Computed values

| crystal | symmetry | functional | result |
|---|---|---|---|
| MnZn6 | R-3m | r2SCAN + spin-orbit coupling | Mn orbital magnetic moment (spin quantization axis along c) 0.009 μB; manganese orbital moment m_orb for S ∥ a 0.010 μB |
| Rb3K3CrI8 | #12 | r2SCAN + spin-orbit coupling | Cr orbital magnetic moment (spin quantization axis along [−0.03 0 1]) 0.018 μB |
| SrFeF6 | P-1 | r2SCAN + spin-orbit coupling | Fe orbital magnetic moment (spin quantization axis along [−0.49 0.93 1]) -0.005 μB; Fe orbital magnetic moment (spin quantization axis along [1 −0.23 0.85]) 0.004 μB |
| Hf3Co2Rh | #123 | r2SCAN + spin-orbit coupling | rhodium orbital moment m_orb for S ∥ a 0.015 μB |